First-principles data

Formula  Space group  Case  Method  Result
B27-TiB  -  bromine atom occupying a boron lattice site (Br_B), sublattice concentration 1/16  DFT-HSE06  energy of substitution 4.00 eV
HfPd14Al intermetallic  P4/mmm  neutral vacancy on the palladium sublattice (V_Pd) (site 2 of 5), supercell size: 32 atoms, reference: pure elements  DFT-r2SCAN  formation energy E_f 1.13 eV